Simulation summary

At the GGA-PBEsol level, Fe₆Al₂C (P4/mmm) shows a density of states within about 0.4 eV of the Fermi level of 0.840 states/eV per atom, a spin polarisation near the Fermi level of -40.69 % and a largest spin moment on one atom of 2.210 μB.

According to GGA-PBEsol, a neutral missing Pt atom (VPt) in tetragonal diplatinum silicide (24-atom cell) has a density of states within about 0.4 eV of the Fermi level of 0.309 states/eV per atom.

At the GGA-PBEsol level, a neutral missing Ag atom (VAg) in AuAgIn (F4̄3m) (24-atom cell) (remark: doubtful) shows a density of states within about 0.4 eV of the Fermi level of 0.385 states/eV per atom.

According to GGA-PBE, Si-site Sb (SbSi) (next to 1 Si and 3 Sn) in SnGe₅Si₂ (R3m) (25% Sb) has a density of states within about 0.4 eV of the Fermi level of 0.219 states/eV per atom.

At the GFN1-xTB (tight binding) level, a free-standing 2D crystal of NbW₂S₆ shows a density of states within about 0.4 eV of the Fermi level of 0.521 states/eV per atom.

At the LDA level, KP2 (Fd-3m) (remark: doubtful) shows a density of states within about 0.4 eV of the Fermi level of 0.577 states/eV per atom.

At the r²SCAN level, a neutral missing Au atom (VAu) in fluorite-type AuGa₂ (24-atom cell) (remark: doubtful) shows a density of states within about 0.4 eV of the Fermi level of 0.324 states/eV per atom.

At the LDA level, a neutral Ga-on-Y antisite defect (GaY) in YCoGa₅ (P4/mmm) (28-atom cell) shows a density of states within about 0.4 eV of the Fermi level of 0.401 states/eV per atom.

According to r²SCAN, CoNiSi4 (R-3m) has a density of states within about 0.4 eV of the Fermi level of 0.167 states/eV per atom.

According to GFN1-xTB (tight binding), Se-site Sb (SbSe) (next to 3 Nb) in NbMoSe₄ (P6̄m2) (1 in 16) has a density of states within about 0.4 eV of the Fermi level of 0.644 states/eV per atom.

At the GGA-PBEsol level, a neutral Ge-on-C antisite in Ge3C (P63mc) (32-atom cell) shows a density of states within about 0.4 eV of the Fermi level of 0.167 states/eV per atom.

According to r²SCAN, C-site O (OC) in Ti₂CN (Pmm2) (25% O) (remark: doubtful) has a density of states within about 0.4 eV of the Fermi level of 0.620 states/eV per atom.

According to GGA-PBE, TaTiNb₂C₂ (P3m1) has a density of states within about 0.4 eV of the Fermi level of 0.591 states/eV per atom.

According to r²SCAN, Hf-site Zr (ZrHf) in BaHfAl₄ (F4̄3m) (1 in 4) has a density of states within about 0.4 eV of the Fermi level of 0.566 states/eV per atom.

At the GGA-PBEsol level, a neutral Ge-on-Sn antisite defect (GeSn) in SnPb₂Ge₃ (I4̄m2) (30-atom cell) (remark: doubtful) shows a density of states within about 0.4 eV of the Fermi level of 0.169 states/eV per atom.

According to GGA-PBE, GeSi₂C₂Sn (P3m1) has a density of states within about 0.4 eV of the Fermi level of 0.120 states/eV per atom.